First-principles data

* Mo3WPt6Au6 (I4mm, tetragonal): MACE-MPA-0 (machine-learned potential) energy of formation 0.2 eV per atom
* CsKAgSbCl6 (F-43m, cubic): DFT (PBE) mean electronic relative permittivity 4.621, long-wavelength refractive index (mean over directions) 2.150, birefringence (extraordinary less ordinary index) 0.000
* Mg6Cu16Si7-type Mn6Ni16Ge7, Pb-for-Ge substitution (Pb_{Ge}) (site 1 of 2), 1 out of 7: DFT (PBEsol) lattice constant a 11.32 Å, mean distance from the doped site to its 8 nearest neighbours 2.446 Å, change in volume per atom 3.741 %
* zinc-blende GaN (F-43m), neutral N vacancy, 32-atom cell, Ga-rich: DFT (r2SCAN) defect formation energy 3.1 eV
* Ge3Si3N8 (Pm, monoclinic), neutral Si vacancy (V_{Si}) (site 2 of 3), calculated in a cell of 28 atoms: DFT (PBE) net spin moment of the cell 4.001 μB, largest spin moment on one atom 0.659 μB
* ZnSiN2(11-20) surface (R3m, rhombohedral), 4.6 Å thick film: PW91 (remark: doubtful: it includes the strain energy of another functional's geometry) surface energy 1.5 J/m²
* Hf4C3N (Pm-3m, cubic), Se-for-C substitution (Se_{C}), 1 out of 12: LAK (remark: doubtful: the k-mesh, or the interpolation on it, may be too coarse) density of states within about 0.4 eV of the Fermi level 0.167 states/eV per atom
* Al3InN4 (P-43m, cubic): DFT (PBEsol) lattice constant a 4.525 Å
* Ti3TaNb2C6 (P2/m, monoclinic): DFT (r2SCAN) computed band gap 0.0 eV
* Y2Si3N4O3 (P-421m), (100) surface, 3.8 Å film: PBE0@PBE computed smallest direct gap 4.679 eV
* Si2GeC (P1, triclinic), neutral C-on-Si antisite defect (C_{Si}) (site 4 of 6), vs. pure elements, 36 atoms/cell: DFT (PBEsol) defect formation energy 3.0 eV
* Sc2Zn2AlInO8 (Cm, monoclinic): mBJ computed band gap 3.6 eV
* Ta2VN3 (P3, trigonal), neutral vanadium vacancy (Vac_{V}) (6-fold site), vs. pure elements, 36 atoms/cell: PET-OMAD-S (machine-learned potential) defect formation energy 3.4 eV
* LaTiGe2(001) surface (Cmcm, orthorhombic), 8.3 Å thick film: DFT-LDA density of states within about 0.2 eV of the Fermi level 1.080 states/eV per atom
* ScCd3, (0001) film, film thickness ~10 Å: DFT-LDA computed band gap 0.0 eV
* Pb2ZrTiO6 (P4mm, tetragonal), Bi-for-Ti substitution (Bi_{Ti}), 1 out of 4: DFT-LDA (remark: doubtful) substitution energy 7.6 eV